Computed values

| formula | symmetry | system | functional | result |
|---|---|---|---|---|
| CrAl3O6 | R3 | Sn substituting for Al (site 2 of 3), 1 in 12 | DFT (PBE) | net spin moment of the cell 13 μB; largest spin moment on one atom 3.043 μB |
| LiNbO3 | - | film with its surfaces parallel to the (10-11) planes, ~9 Å thick | HSE06@PBE | computed smallest direct gap 5.601 eV |